Crystal & Space group & System & Functional & Remark & Result \\
\hline
ordered Mg$_{0.5}$Zn$_{0.5}$Hf$_{0.5}$Zr$_{0.5}$ & #99 & W incorporated on the Hf sublattice, 1 in 8 & r2SCAN & - & density of states within about 0.4 eV of the Fermi energy 0.665 states/eV per atom \\
PtPdTe3Se & - & neutral Se vacancy in a sheet, 24-atom cell & rVV10 & - & density of states within about 0.4 eV of the Fermi energy 0.462 states/eV per atom \\
Pd2PtCu2 & Pm & - & MS1 & - & density of states within about 0.4 eV of the Fermi energy 0.818 states/eV per atom \\
Cu$_{3}$Ag$_{2}$Al$_{4}$ intermetallic & #44 & - & BEEF-vdW & - & density of states within about 0.4 eV of the Fermi energy 0.305 states/eV per atom \\
HfTiInN & P-3m1 & - & N12 & - & density of states within about 0.4 eV of the Fermi energy 0.452 states/eV per atom \\
D019 Fe$_{3}$Sn & #194 & Cd incorporated on the Fe sublattice, 1 in 18 & SCAN+rVV10 & - & density of states within about 0.4 eV of the Fermi energy 0.562 states/eV per atom; DOS spin polarization near E$_{F}$ -35.46 %; total spin magnetic moment of the cell 45.73 Bohr magnetons; maximum local spin moment 2.786 Bohr magnetons \\
BaSr5Mg4 & P4/mmm & - & r2SCAN+SOC & - & density of states within about 0.4 eV of the Fermi energy 1.009 states/eV per atom \\
Ta2Pt2Se5Te3 & P3m1 & P substituting for Se (site 5 of 5), 1 in 20 & rVV10 & - & density of states within about 0.4 eV of the Fermi energy 0.469 states/eV per atom \\
L12 Pt3Ag & Pm-3m & Mg substituting for Pt, 1 in 24 & optB88-vdW & - & density of states within about 0.4 eV of the Fermi energy 0.856 states/eV per atom \\
yttrium nickel arsenide Y$_{5}$Ni$_{2}$As & #69 & neutral As vacancy, 32-atom cell & HSEsol & - & density of states within about 0.4 eV of the Fermi energy 0.665 states/eV per atom \\
Ba$_{2}$Mg$_{3}$Al intermetallic & #166 & neutral Mg self-interstitial, 24-atom cell & HSE06 & - & density of states within about 0.4 eV of the Fermi energy 0.562 states/eV per atom \\
LaYRu4 & F-43m & neutral Ru vacancy, 24-atom cell & optPBE-vdW & - & density of states within about 0.4 eV of the Fermi energy 1.263 states/eV per atom \\
Zr$_{4}$TiZn intermetallic & #65 & neutral Ti on the Zn site, 36-atom cell & r2SCAN+rVV10 & - & density of states within about 0.4 eV of the Fermi energy 1.193 states/eV per atom \\
ordered Ba$_{0.5}$Sr$_{0.5}$Co$_{2}$P$_{4}$ & #123 & - & SG4 & - & density of states within about 0.4 eV of the Fermi energy 0.567 states/eV per atom; energy relative to the composition-weighted average of BaCo$_{2}$P$_{4}$ and SrCo$_{2}$P$_{4}$ in their I4/mmm forms 3.715 meV per atom \\
Ru$_{5}$Rh intermetallic & #155 & - & HSE06 & - & density of states within about 0.4 eV of the Fermi energy 0.697 states/eV per atom \\
Ca$_{3}$Mg$_{4}$ intermetallic & #176 & neutral Ca self-interstitial, 28-atom cell & PBEsol & - & density of states within about 0.4 eV of the Fermi energy 0.790 states/eV per atom \\
Ge2SbTe3 & P21/m & - & r2SCAN & - & density of states within about 0.4 eV of the Fermi energy 0.245 states/eV per atom \\
BiGaGe$_{2}$Te$_{5}$ & #160 & - & LDA & - & density of states within about 0.4 eV of the Fermi energy 0.373 states/eV per atom \\
hafnium tantalum boride HfTaB$_{4}$ & #191 & - & HSE06 & - & density of states within about 0.4 eV of the Fermi energy 0.200 states/eV per atom \\
cobalt hafnium zirconium silicide Co$_{6}$Hf$_{2}$ZrSi$_{6}$ & #12 & neutral Hf vacancy, 30-atom cell & SG4 & - & density of states within about 0.4 eV of the Fermi energy 0.542 states/eV per atom \\
ordered Sn$_{0.1}$Ge$_{0.9}$ & #44 & - & EV93 & - & density of states within about 0.4 eV of the Fermi energy 0.024 states/eV per atom \\
strontium iridium aluminum germanide Sr$_{2}$Ir$_{4}$AlGe$_{3}$ & #115 & neutral Ge vacancy (4-fold site), 30-atom cell & r2SCAN & - & density of states within about 0.4 eV of the Fermi energy 0.372 states/eV per atom \\
RuCo$_{2}$Ni$_{3}$Al$_{6}$ intermetallic & #10 & In incorporated on the Al sublattice (site 2 of 3), 8.33% In & HISS & - & density of states within about 0.4 eV of the Fermi energy 0.229 states/eV per atom; DOS spin polarization near E$_{F}$ 6.13 %; maximum local spin moment 1.488 Bohr magnetons \\
Fe$_{7}$Co intermetallic & #139 & neutral Co vacancy, 32-atom cell & PBEsol & - & density of states within about 0.4 eV of the Fermi energy 0.974 states/eV per atom; DOS spin polarization near E$_{F}$ 19.62 %; total spin magnetic moment of the cell 67.48 Bohr magnetons; maximum local spin moment 2.394 Bohr magnetons \\
Y$_{6}$Rh$_{5}$Ga intermetallic & #12 & neutral interstitial C, 24-atom cell & r2SCAN & - & density of states within about 0.4 eV of the Fermi energy 0.487 states/eV per atom \\
tantalum titanium tin selenide TaTi$_{2}$Sn$_{2}$Se$_{10}$ & #156 & neutral Se on the Sn site (site 2 of 2), 45-atom cell & rVV10 & - & density of states within about 0.4 eV of the Fermi energy 0.392 states/eV per atom \\
Ta$_{2}$NbRu$_{4}$Co$_{5}$ intermetallic & #6 & neutral Ta vacancy (next to 6 Co and 6 Ru), 24-atom cell & HSE06 & - & density of states within about 0.4 eV of the Fermi energy 0.725 states/eV per atom \\
ordered Hf$_{0.25}$Zr$_{0.75}$TiN & #6 & neutral Zr self-interstitial, 24-atom cell & PBEsol & doubtful: the average over energy may be far from the value at the Fermi level itself, and can even change the other way & density of states within about 0.4 eV of the Fermi energy 0.537 states/eV per atom \\
barium arsenide Ba$_{2}$As & #139 & Pb incorporated on the As sublattice, 1 in 10 & PBEsol & - & density of states within about 0.4 eV of the Fermi energy 0.607 states/eV per atom \\
zirconium manganese antimonide Zr$_{5}$MnSb$_{3}$ & #193 & Nb incorporated on the Zr sublattice (8-fold site), 1 in 20 & r2SCAN & - & density of states within about 0.4 eV of the Fermi energy 0.662 states/eV per atom; DOS spin polarization near E$_{F}$ -9.94 %; total spin magnetic moment of the cell 11.65 Bohr magnetons; maximum local spin moment 3.587 Bohr magnetons \\
strontium rhodium oxide SrRh$_{2}$O$_{6}$ & #162 & Pt incorporated on the Rh sublattice, 1 in 6 & optB88-vdW & - & density of states within about 0.4 eV of the Fermi energy 0.725 states/eV per atom; DOS spin polarization near E$_{F}$ -0.50 %; total spin magnetic moment of the cell 4.873 Bohr magnetons; maximum local spin moment 0.525 Bohr magnetons \\
La$_{2}$SbSe & #123 & neutral La vacancy (next to 2 Sb and 4 Se), 32-atom cell & r2SCAN-L & - & density of states within about 0.4 eV of the Fermi energy 0.400 states/eV per atom \\